Calculated properties

BaMg2P2 [P-3m1] | PBEsol | lowest optical phonon frequency at Γ (imaginary shown as negative) 106.6 1/cm | lattice thermal conductivity (κxx + κyy + κzz)/3 at 300 K 6.304 W/mK | in-plane (⊥ c) lattice thermal conductivity at 300 K 6.716 W/mK | average lattice thermal conductivity of the isotopically pure crystal at 300 K 6.390 W/mK
mercury(II) cyanamide [P21/c], uniaxial strain ε = -1.2% along [001] | rVV10 | lowest optical phonon frequency at Γ (imaginary shown as negative) 30.76 1/cm
Ag2MgSe4Zr [I-42m] | MACE-MPA-0 (machine-learned potential) | lowest optical phonon frequency at Γ (imaginary shown as negative) 26.12 1/cm
AlSnTi4 [C2/m] | PET-OMAD-S (machine-learned potential) | lowest optical phonon frequency at Γ (imaginary shown as negative) 125.0 1/cm
As2BiCsZn4 [P4/mmm] | HISS+SOC | lowest optical phonon frequency at Γ (imaginary shown as negative) -26.11 1/cm
SrCaNI [P-3m1] | PBEsol | lowest optical phonon frequency at Γ (imaginary shown as negative) 49.03 1/cm | lattice thermal conductivity (κxx + κyy + κzz)/3 at 300 K 2.840 W/mK | in-plane (⊥ c) lattice thermal conductivity at 300 K 3.453 W/mK | phonon thermal conductivity along the c-axis at 300 K 1.615 W/mK | average lattice thermal conductivity of the isotopically pure crystal at 300 K 2.845 W/mK | average electronic part of the relative permittivity 5.824
S2Sc2Te [Immm] | r²SCAN | lowest optical phonon frequency at Γ (imaginary shown as negative) 54.81 1/cm | average electronic part of the relative permittivity 8.695 | polarization-averaged long-wavelength refractive index 2.949
Ba3Sr [Cmmm] | PET-OMat-S (machine-learned potential) | lowest optical phonon frequency at Γ (imaginary shown as negative) 14.41 1/cm